{"compound": "rhombohedral CoAl2B6", "space_group": "R-3m, rhombohedral", "method": "r2SCAN meta-GGA", "E_f [eV atom⁻¹]": 0.0}